{"compound": "orthorhombic SiH₃Cl", "space_group": "Cmc2₁", "method": "optB86b-vdW", "total magnetic moment per atom [μB per atom]": 0.00}
{"compound": "Mo2Ru6H3", "space_group": "P-3m1", "method": "PBE", "total magnetic moment per atom [μB per atom]": 0.00}
{"compound": "rhombohedral Mn₃Br₈ (manganese bromide)", "space_group": "R3̄m", "method": "r2SCAN+rVV10", "total magnetic moment per atom [μB per atom]": 1.18}
{"compound": "trigonal Zr(HPO₃)₂", "space_group": "P3̄m1", "method": "r2SCAN+D4", "total magnetic moment per atom [μB per atom]": 0.00}